We ran r²SCAN+rVV10 on a surface Cu atom (bonded to 9 Cu, and to O of the adsorbate; 0.1 Å above the adsorbate-free surface's top heavy atom) beside intact adsorbed CF3COOH on clean Cu(111) surface (adsorbate coverage of 1.14 per nm²) and found that its shortest bond length Cu-Cu is 2.53 Å, its longest bond length Cu-Cu is 2.57 Å and its bond length Cu-O (to the adsorbate) is 2.12 Å. We ran RPBE on a Si DB backed by three O atoms near the Si0.75Ge0.25(001)/SiO2 interface, Si0.75Ge0.25 strained to Si (3.6 Å into the amorphous SiO2 from interface 2, total charge 0, reaction: Si-F + H2O → Si-OH + HF) (remark: one path at one site in one model; the products have a lower arrangement; not checked against measurements) and found that its energy of the final state relative to the neutral passivated site alone and H2O in the gas is 1.09 eV. We ran r²SCAN-D4//ωB97X-D3(BJ) on the gas-phase ion-pair formation e⁻ + GeMeF → GeMe⁺ + F⁻ + e⁻ (remark: not checked against measurements) and found that its thermochemical threshold energy at 0 K is 9.27 eV. When the ligand transfer F* + SiHCl(CH3)2 → Cl* + SiHF(CH3)2, which hands Cl to a top Hf atom (originally bonded to 5 F and 3 O) on fluorinated (-111)-oriented slab of monoclinic HfO2 with 18.3 × 10¹⁴ fluorine atoms per cm² (periodic surface cell, 1.31 nm² in area) is calculated with RPBE//r²SCAN+rVV10 (remark: not checked against measurements; the ligand ends on another atom; the starting site has a lower form; the surface is metastable, as it has a lower form), the reaction energy (from the separated reactants to the separated products) is 0.31 eV. When the gas-phase dissociative electron attachment e⁻ + SeCl3 → SeCl2⁻ + Cl is calculated with r²SCAN-D4//ωB97X-D3(BJ) (remark: not checked against measurements), the thermochemical threshold energy at 0 K is -1.12 eV. When one CO2 molecule in porous OSG (SiCOH) with CH3/Si = 2/3 (Si27C18O45H54 cell) (at one supercell's bottleneck, with a closest O–H contact of 2.64 Å and its centre 2.5 Å from the nearest atom of the empty host) is calculated with rev-vdW-DF2 on r²SCAN+rVV10 geometries (remark: not checked against measurements; the glass is a bond-switching model; one of the path's saddles is unconfirmed, so the barrier may be too low), the barrier to permeation (highest point of the easiest path through the glass, relative to the free gas) is -0.23 eV and the barrier to diffusion (highest point of the easiest path through the glass, relative to the lowest site) is 0.11 eV. When an O atom (bonded to 1 Ga and 2 Zn; 3.09 Å from the defect) at an O vacancy (charge 0; the missing O was bonded to 1 Ga and 2 Zn; nearest metals Zn at 1.4 Å, Ga at 1.5 Å, Zn at 2.2 Å, Ga at 3.2 Å and Ga at 3.5 Å) in a-Ga-Zn-O (cation ratio Ga:Zn = 1:2) is calculated with LAK on r²SCAN geometries (remark: such values missed their lab check; a learned potential made the glass), the quadrupole coupling C_Q of ¹⁷O is -2.88 MHz. When gaseous ReOF (name: fluorooxorhenium) is calculated with PBE0-D3(BJ)//ωB97X-D3(BJ) (remark: not checked against measurements), the vertical ionization energy is 9.13 eV, the adiabatic ionization energy is 9.07 eV, the vertical electron affinity is 1.89 eV, the adiabatic electron affinity is 2.14 eV and the anion vertical detachment energy is 2.24 eV. We ran r²SCAN on an O atom (bonded to 1 In, 1 Ga and 1 Zn; 2.91 Å from the defect) at an O vacancy (charge 0; the missing O was bonded to 3 In; nearest metals In at 1.6 Å, In at 2.0 Å, In at 2.2 Å, Ga at 3.0 Å and Zn at 3.2 Å) in amorphous multicomponent oxide with In, Ga and Zn cations in a mole ratio of 4:2:3 (remark: such values missed their lab check; a learned potential made the glass; the sign means little, as η is near 1) and found that its quadrupole coupling C_Q of ¹⁷O is -5.07 MHz and its field-gradient asymmetry η is 0.94. When Rh(acac)(CO)2 adsorbed on Rh(111) precovered with 23.5 B per nm² (1.57 nm² cell, acac: acetylacetonate) is calculated with rev-vdW-DF2 (remark: this method missed its lab check on clean surfaces; the surface itself rearranges; the layer has a lower arrangement that the search missed; the search may have missed a lower arrangement of the layer), the adsorption energy (negative if bound) is -3.80 eV and the change in adsorption energy from the clean surface (positive if weaker) is -0.53 eV. When SiH2I(ads) → SiH2(ads) + I(ads) on Si-terminated IrSi(011) (axes b < a < c) is calculated with harmonic transition-state theory on optB88-vdW//rev-vdW-DF2 (remark: the same calculation in rev-vdW-DF2 missed its lab check on barriers), the log10 of the forward rate constant in s⁻¹ (200 °C) is 11.7, the log10 of the forward rate constant in s⁻¹ (300 °C) is 11.9, the log10 of the forward rate constant in s⁻¹ (400 °C) is 12.0 and the log10 of the backward rate constant in s⁻¹ (300 °C, per site at unit coverages) is 9.5. When a C atom (in C2H6Al; bonded to 3 H and Al; one of 2 alike) of reacted AlMe3 (split into C2H6Al (on F) and CH3 (on Al)) on a-Al2O3 with F coverage of 7.2 nm⁻² (adsorbate coverage of 0.90 per nm²) is calculated with HSE06 ΔSCF on r²SCAN+rVV10 geometries (remark: not checked against measurements; one small patch, and a learned potential made the glass; the surface is metastable, as it has a lower form; other products may be lower), the core-level C 1s binding-energy shift (relative to C bonded to 3 H and Al in gaseous AlMe3) is 0.35 eV.